transition-state theory on optB88-vdW//r²SCAN+rVV10 predicts that tetrakis(dimethylamido)hafnium adsorbed on a full inhibitor layer of aniline (bound by aniline + OH* → C6H6N* + H2O; 2.3 per nm²) on hydroxylated m-ZrO$_{2}$($\bar{1}$11) with 4.5 bridging OH/nm² (supercell area of 1.33 nm²) (remark: not checked against measurements; it binds more strongly between the inhibitors; rates may be too high at low temperature; with estimated vibrations) has a Arrhenius activation energy of molecular desorption (250 °C) of 1.12 eV, a log10 of the rate constant of molecular desorption in s⁻¹ (150 °C) of 5.7, a log10 of the rate constant of molecular desorption in s⁻¹ (250 °C) of 8.3 and a log10 of the rate constant of molecular desorption in s⁻¹ (350 °C) of 10.0. transition-state theory on r²SCAN+rVV10 gives tricarbonyl(trimethylenemethane)ruthenium adsorbed on a full inhibitor layer of trimethylamine (bound by NMe3 → C3H8N* + ½ H2; 3.2 per nm²), less one molecule per cell, on Ru (0001), bare (supercell area of 1.57 nm²) (remark: not checked against measurements; it binds more strongly between the inhibitors; with estimated vibrations) a Arrhenius activation energy of molecular desorption (250 °C) of 0.70 eV, a log10 of the prefactor of molecular desorption in s⁻¹ (250 °C) of 17.6, a log10 of the rate constant of molecular desorption in s⁻¹ (150 °C) of 9.1, a log10 of the rate constant of molecular desorption in s⁻¹ (250 °C) of 10.8 and a log10 of the rate constant of molecular desorption in s⁻¹ (350 °C) of 11.8. transition-state theory on rev-vdW-DF2//r²SCAN+rVV10 gives Hf(NO3)4 adsorbed on a full inhibitor layer of butanethiol (bound by BuSH → C4H9* + S* + ½ H2; 2.7 per nm²) on W (110), bare (supercell area of 1.48 nm²) (remark: not checked against measurements; its electronic state is in doubt; the adsorbed precursor is ionized, so this holds only at about one per cell; with estimated vibrations) a Arrhenius activation energy of molecular desorption (250 °C) of 0.78 eV, a log10 of the rate constant of molecular desorption in s⁻¹ (150 °C) of 8.3, a log10 of the rate constant of molecular desorption in s⁻¹ (250 °C) of 10.1 and a log10 of the rate constant of molecular desorption in s⁻¹ (350 °C) of 11.3. transition-state theory on optB88-vdW//r²SCAN+rVV10 predicts that B2H6 adsorbed on amorphous Si3N4 with 4.3 NH2 and 4.3 NH per nm² (1.16 nm² cell) (remark: not checked against measurements; one patch of a glass that a learned potential made; the slab has a lower form) has a Arrhenius activation energy of molecular desorption (250 °C) of 0.37 eV, a log10 of the rate constant of molecular desorption in s⁻¹ (150 °C) of 10.3, a log10 of the rate constant of molecular desorption in s⁻¹ (250 °C) of 11.2, a log10 of the rate constant of molecular desorption in s⁻¹ (350 °C) of 11.8 and a log10 of the rate constant of molecular desorption in s⁻¹ (450 °C) of 12.1. transition-state theory on ωB97M-V//r²SCAN+rVV10 gives (ethylcyclopentadienyl)(pyrrolyl)ruthenium adsorbed on a full inhibitor layer of bis(dimethylamino)dimethylsilane (bound by SiMe2(NMe2)2 + H* → SiC4H12N* + C2H7N; 2.1 per nm²) on amorphous SiO2 with 4.1 OH per nm² (1.45 nm² cell) (remark: not checked against measurements; one patch of a glass that a learned potential made; the slab has a lower form; with estimated vibrations) a Arrhenius activation energy of molecular desorption (250 °C) of 0.71 eV, a log10 of the rate constant of molecular desorption in s⁻¹ (150 °C) of 9.5, a log10 of the rate constant of molecular desorption in s⁻¹ (250 °C) of 11.2 and a log10 of the rate constant of molecular desorption in s⁻¹ (350 °C) of 12.2. transition-state theory on r²SCAN+rVV10 gives 1,3-dimethylimidazol-2-ylidene adsorbed on amorphous HfO$_{2}$ with 6.7 OH/nm² (supercell area of 1.19 nm²) (remark: not checked against measurements; one patch of a glass that a learned potential made) a Arrhenius activation energy of molecular desorption (250 °C) of 1.57 eV, a log10 of the prefactor of molecular desorption in s⁻¹ (250 °C) of 17.8, a log10 of the rate constant of molecular desorption in s⁻¹ (150 °C) of -0.9, a log10 of the rate constant of molecular desorption in s⁻¹ (250 °C) of 2.7, a log10 of the rate constant of molecular desorption in s⁻¹ (350 °C) of 5.1 and a log10 of the rate constant of molecular desorption in s⁻¹ (450 °C) of 6.8. transition-state theory on HSE06-D3(BJ)//r²SCAN+rVV10 gives bis(cyclopentadienyl)cobalt adsorbed on amorphous Al$_{2}$O$_{3}$ with 7.2 OH/nm² (supercell area of 1.11 nm²) (remark: not checked against measurements; one patch of a glass that a learned potential made; the slab has a lower form) a Arrhenius activation energy of molecular desorption (250 °C) of 0.83 eV, a log10 of the rate constant of molecular desorption in s⁻¹ (150 °C) of 7.1, a log10 of the rate constant of molecular desorption in s⁻¹ (250 °C) of 9.0, a log10 of the rate constant of molecular desorption in s⁻¹ (350 °C) of 10.2 and a log10 of the rate constant of molecular desorption in s⁻¹ (450 °C) of 11.1. transition-state theory on optB88-vdW//r²SCAN+rVV10 predicts that tetrakis(dimethylamido)molybdenum adsorbed on a full inhibitor layer of aniline (bound by aniline → C6H6N* + ½ H2; 4.5 per nm²), less one molecule per cell, on clean (100)-oriented TiN surface (supercell area of 1.78 nm²) (remark: not checked against measurements; with estimated vibrations) has a Arrhenius activation energy of molecular desorption (250 °C) of 0.96 eV, a log10 of the rate constant of molecular desorption in s⁻¹ (150 °C) of 7.2, a log10 of the rate constant of molecular desorption in s⁻¹ (250 °C) of 9.4 and a log10 of the rate constant of molecular desorption in s⁻¹ (350 °C) of 10.9. transition-state theory on optB88-vdW//r²SCAN+rVV10 predicts that MoO2Cl2 adsorbed on bare C54-phase TiSi$_{2}$(001) (supercell area of 1.57 nm²) (remark: not checked against measurements; the slab has a lower form) has a Arrhenius activation energy of molecular desorption (250 °C) of 5.13 eV, a log10 of the rate constant of molecular desorption in s⁻¹ (150 °C) of -42.1, a log10 of the rate constant of molecular desorption in s⁻¹ (250 °C) of -30.4, a log10 of the rate constant of molecular desorption in s⁻¹ (350 °C) of -22.5 and a log10 of the rate constant of molecular desorption in s⁻¹ (450 °C) of -16.8. transition-state theory on optB88-vdW//r²SCAN+rVV10 gives MoCl5 adsorbed on a full inhibitor layer of diethyl sulfide (bound by Et2S → C2H5S* + C2H5*; 2.6 per nm²), less one molecule per cell, on Mo (110), bare (supercell area of 1.54 nm²) (remark: not checked against measurements; the reference layer relaxed to a lower form; with estimated vibrations) a Arrhenius activation energy of molecular desorption (400 °C) of 6.03 eV, a log10 of the rate constant of molecular desorption in s⁻¹ (250 °C) of -40.1, a log10 of the rate constant of molecular desorption in s⁻¹ (400 °C) of -27.1 and a log10 of the rate constant of molecular desorption in s⁻¹ (550 °C) of -18.9. transition-state theory on r²SCAN+rVV10 predicts that bis(cyclopentadienyl)ruthenium adsorbed on a full inhibitor layer of aniline (bound by aniline → C6H6N* + ½ H2; 5.4 per nm²), less one molecule per cell, on Cu (111), bare (supercell area of 1.48 nm²) (remark: not checked against measurements; with estimated vibrations) has a Arrhenius activation energy of molecular desorption (250 °C) of 0.49 eV, a log10 of the prefactor of molecular desorption in s⁻¹ (250 °C) of 16.3, a log10 of the rate constant of molecular desorption in s⁻¹ (150 °C) of 10.4, a log10 of the rate constant of molecular desorption in s⁻¹ (250 °C) of 11.6 and a log10 of the rate constant of molecular desorption in s⁻¹ (350 °C) of 12.3.